Simulation summary

With rev-vdW-DF2, we obtain for adsorbed WOBr on W(110) a shortest W_ads–W_surf distance of 2.56 angstrom, a minimum adsorbate–surface Br–W distance of 2.76 angstrom, a minimum adsorbate–surface O–W distance of 1.99 angstrom, an internal W-Br bond length of the adsorbate of 2.54 angstrom and an internal W-O bond length of the adsorbate of 1.87 angstrom.